compound; method; remark; result
40.8Nb2O5·25.8Ta2O5·33.3ZrO2 glass; r2SCAN with HSE06's shift; a learned potential made the glass; "calculated Tauc gap 4.270 eV; refractive index at 633 nm 2.122"
46GeO2·34ZnO·20TiO2 glass; r2SCAN with HSE06's shift; a learned potential made the glass; "calculated Tauc gap 4.370 eV; refractive index at 633 nm 1.936"
Ge6P11Te83 glass; r2SCAN with HSE06's shift; "a learned potential made the glass; this method failed a lab check: Tauc gap, between like materials"; calculated Tauc gap 0.470 eV
Al0.55Zr0.25Ba0.2O1.246N0.186 glass; r2SCAN with HSE06's shift; a learned potential made the glass; "calculated Tauc gap 4.317 eV; refractive index at 633 nm 1.894"
amorphous Zr36Hf33Si31 oxide; r2SCAN with HSE06's shift; a learned potential made the glass; "calculated Tauc gap 5.572 eV; refractive index at 633 nm 1.932"
B0.58Si0.42O1.08N0.42 glass; r2SCAN with HSE06's shift; a learned potential made the glass; "calculated Tauc gap 5.352 eV; refractive index at 633 nm 1.575"
amorphous Si88Ti12 oxide; r2SCAN with HSE06's shift; a learned potential made the glass; "calculated Tauc gap 5.206 eV; refractive index at 633 nm 1.538"
amorphous Hf82Zr18 oxide; r2SCAN with HSE06's shift; a learned potential made the glass; "calculated Tauc gap 5.258 eV; refractive index at 633 nm 2.121"